Computed values

Task: estimate the r²SCAN+U+rVV10 result for Co2K2Cl7 [P21].
Answer: K 3p PDOS per atom integrated over occupied states 6.0, occupied K 3p band centre relative to the VBM -11.52 eV, Co 3d PDOS per atom integrated over occupied states 7.2, occupied Co 3d band centre relative to the VBM -3.26 eV, Cl 3p PDOS per atom integrated over occupied states 5.6 and occupied Cl 3p band centre relative to the VBM -1.71 eV

Q: What does r2SCAN give for Co13Zn3 [Amm2]?
A: The Co 3d PDOS per atom integrated over occupied states is 7.8, the centroid of the occupied Co 3d PDOS (EF = 0) is -3.12 eV, the Zn 3d PDOS per atom integrated over occupied states is 10 and the centroid of the occupied Zn 3d PDOS (EF = 0) is -7.73 eV.